Simulation summary

| Formula | Symmetry | Method | Maximum phonon frequency [1/cm] | ωLO,max at Γ [1/cm] | Mean phonon frequency [1/cm] | Debye characteristic temperature from the first moment of the phonon spectrum [K] | Largest phonon DOS gap [1/cm] | Zero-point energy [meV/atom] |
|---|---|---|---|---|---|---|---|---|
| Rb3Sc2Cl9 | R-3c | r²SCAN+rVV10 | 392 | 392 | 148 | 284 | 30 | 27.5 |